Simulation summary

PBEsol gives Mo incorporated on the Zn sublattice in LiNbO3-type TiZnO$_3$ [R3c] (substituted fraction x = 1/8) a substitution energy of 1.10 eV.

PBEsol gives K incorporated on the Sc sublattice in AlB2-type ScB$_2$ [P6/mmm] (substituted fraction x = 1/8) a substitution energy of 7.27 eV.

HSE06 predicts that Br incorporated on the Se sublattice (site 1 of 2) in Zn$_3$Hg$_2$S$_3$Se$_2$ [R3m] (substituted fraction x = 1/8) (remark: doubtful: it includes the strain energy of another functional's geometry) has a substitution energy of 0.74 eV.

r2SCAN+rVV10 gives Zn incorporated on the Ga sublattice (10-fold site) in Ga$_3$FeSc [Pm$\bar{3}$m] (substituted fraction x = 1/18) a substitution energy of 0.33 eV.

HSE06 gives Co incorporated on the Pt sublattice in Cu$_4$PtLa [P$\bar{6}$m2] (substituted fraction x = 1/6) a substitution energy of 2.88 eV.

optPBE-vdW predicts that Sb substituting for S (site 1 of 3) in In5Ga3Se5S3 [P3m1] (1 in 9) (remark: doubtful: it includes the strain energy of another functional's geometry) has a substitution energy of 1.51 eV.

SevenNet-0 (machine-learned potential) gives Pt substituting for Ti (12-fold site) in Ti5Te4 [I4/m] (1 in 15) (remark: doubtful) a substitution energy of -0.70 eV.

PBEsol gives Ti incorporated on the Ta sublattice (site 2 of 2) in NbTaHfC$_3$ [P4mm] (substituted fraction x = 1/8) a substitution energy of -0.66 eV.

MACE-MPA-0 (machine-learned potential) gives Zn incorporated on the Co sublattice in Co$_3$CrMg$_2$S$_8$ [R$\bar{3}$m] (substituted fraction x = 1/6) (remark: not the ground state) a substitution energy of 0.10 eV.

LDA predicts that N substituting for C in MgTi2C [R3m] (1 in 7) (remark: doubtful: it includes the strain energy of another functional's geometry) has a substitution energy of -2.86 eV.

rev-vdW-DF2 predicts that Ga incorporated on the In sublattice in In$_4$Pd$_5$Pt$_4$ [P$\bar{1}$] (substituted fraction x = 1/8) (remark: doubtful: it includes the strain energy of another functional's geometry) has a substitution energy of -0.17 eV.

N12 gives Ta substituting for V in ZrV2B2 [I4/mmm] (1 in 10) a substitution energy of 0.70 eV.

PBEsol gives Zn substituting for As (site 1 of 3) in Ba2AuCu3As4 [C222] (1 in 12) a substitution energy of 0.62 eV.

PBEsol gives Au incorporated on the Pd sublattice in Ga$_5$Pd [I4/mcm] (substituted fraction x = 1/4) a substitution energy of 1.19 eV.

r2SCAN predicts that Bi incorporated on the Sn sublattice in Sn$_4$MoNb [I4/mcm] (substituted fraction x = 1/16) has a substitution energy of 0.35 eV.

HSE06 gives Mn incorporated on the W sublattice (next to 6 Si, 2 Ti and 4 W) in V$_3$Ti$_3$W$_2$Si$_8$ [Pmm2] (substituted fraction x = 1/4) (remark: doubtful: it relaxed to a cell whose proportions differ from the given one's by over 8%) a substitution energy of 1.62 eV.